Calculated properties

Within SevenNet-0 (machine-learned potential), Cs2 F5 Rh1 in No. 123 is found to have a Voigt–Reuss–Hill shear modulus of 12.05 GPa, a Young's modulus (Voigt–Reuss–Hill average) of 30.82 GPa, an elastic stiffness constant C11 of 34.57 GPa, an elastic stiffness constant C12 of 7.37 GPa, an elastic stiffness constant C13 of 15.89 GPa and an elastic stiffness constant C33 of 85.99 GPa.
Pd5SnP in P4/mmm was studied in PET-OMAD-S (machine-learned potential), where its Voigt–Reuss–Hill shear modulus equals 52.23 GPa, its Young's modulus (Voigt–Reuss–Hill average) equals 142.1 GPa, its elastic stiffness constant C11 equals 226.8 GPa, its elastic stiffness constant C12 equals 160.9 GPa, its elastic stiffness constant C13 equals 129.0 GPa and its elastic stiffness constant C33 equals 240.8 GPa.
Within MACE-MPA-0 (machine-learned potential), Ni5 Rh1 Ta1 W1 in No. 38 is found to have a Voigt–Reuss–Hill shear modulus of 89.14 GPa, a Young's modulus (Voigt–Reuss–Hill average) of 236.5 GPa, an isotropic Poisson ratio (VRH) of 0.326, a longitudinal wave velocity of the polycrystalline aggregate of 5.252 km/s, a polycrystalline shear wave velocity of 2.667 km/s and a Debye temperature from elastic constants of 382.4 K.
Within PBEsol, Hf1 Mg1 O6 Sc2 in No. 146 is found to have a Voigt–Reuss–Hill shear modulus of 80.93 GPa, a Young's modulus (Voigt–Reuss–Hill average) of 210.0 GPa, an elastic stiffness constant C11 of 307.6 GPa, an elastic stiffness constant C12 of 147.7 GPa and an elastic stiffness constant C13 of 104.3 GPa.
Co8 Pt1 in No. 139 was studied in MACE-MPA-0 (machine-learned potential), where its Voigt–Reuss–Hill shear modulus equals 110.7 GPa, its Young's modulus (Voigt–Reuss–Hill average) equals 282.4 GPa, its elastic stiffness constant C11 equals 378.6 GPa, its elastic stiffness constant C12 equals 93.93 GPa, its elastic stiffness constant C13 equals 157.7 GPa and its elastic stiffness constant C33 equals 306.6 GPa.
Within PET-OMat-S (machine-learned potential), Cu7 La3 Pd2 in No. 166 is found to have a Voigt–Reuss–Hill shear modulus of 25.00 GPa, a Young's modulus (Voigt–Reuss–Hill average) of 68.55 GPa, an elastic stiffness constant C11 of 121.7 GPa, an elastic stiffness constant C12 of 77.36 GPa, an elastic stiffness constant C13 of 65.59 GPa and an elastic stiffness constant C33 of 137.9 GPa.
Bi1 In2 P1 in No. 115 was studied in PBEsol, where its Voigt–Reuss–Hill shear modulus equals 17.83 GPa, its Young's modulus (Voigt–Reuss–Hill average) equals 47.53 GPa, its elastic stiffness constant C11 equals 75.79 GPa, its elastic stiffness constant C12 equals 28.74 GPa, its elastic stiffness constant C13 equals 37.74 GPa and its elastic stiffness constant C33 equals 66.93 GPa.
Within PET-OMat-S (machine-learned potential), Si1 Sn1 in No. 186 is found to have a Voigt–Reuss–Hill shear modulus of 34.93 GPa, a Young's modulus (Voigt–Reuss–Hill average) of 85.58 GPa, an elastic stiffness constant C11 of 101.5 GPa, an elastic stiffness constant C12 of 31.98 GPa, an elastic stiffness constant C13 of 21.40 GPa and an elastic stiffness constant C33 of 114.2 GPa.
Ag8 Sn1 in No. 139 was studied in PET-OMAD-S (machine-learned potential), where its Voigt–Reuss–Hill shear modulus equals 32.14 GPa, its Young's modulus (Voigt–Reuss–Hill average) equals 87.50 GPa, its elastic stiffness constant C11 equals 153.6 GPa, its elastic stiffness constant C12 equals 68.33 GPa, its elastic stiffness constant C13 equals 90.45 GPa and its elastic stiffness constant C33 equals 139.9 GPa.
Rb3VCO8 in Cm was studied in PET-MAD-S 1.6 (machine-learned potential), where its Voigt–Reuss–Hill shear modulus equals 12.23 GPa, its Young's modulus (Voigt–Reuss–Hill average) equals 32.23 GPa, its isotropic Poisson ratio (VRH) equals 0.318, its longitudinal wave velocity of the polycrystalline aggregate equals 3.641 km/s, its polycrystalline shear wave velocity equals 1.883 km/s and its Debye temperature from elastic constants equals 246.2 K.
O4 V1 W1 in No. 31 was studied in r2SCAN (remark: doubtful), where its Voigt–Reuss–Hill shear modulus equals 56.16 GPa, its Young's modulus (Voigt–Reuss–Hill average) equals 145.5 GPa, its isotropic Poisson ratio (VRH) equals 0.295, its longitudinal wave velocity of the polycrystalline aggregate equals 5.173 km/s, its polycrystalline shear wave velocity equals 2.790 km/s and its Debye temperature from elastic constants equals 411.2 K.
Al1 Ru5 Ti4 in No. 123 was studied in SevenNet-l3i5 (machine-learned potential), where its Voigt–Reuss–Hill shear modulus equals 74.58 GPa, its Young's modulus (Voigt–Reuss–Hill average) equals 203.6 GPa, its elastic stiffness constant C11 equals 366.9 GPa, its elastic stiffness constant C12 equals 192.3 GPa, its elastic stiffness constant C13 equals 189.3 GPa and its elastic stiffness constant C33 equals 391.6 GPa.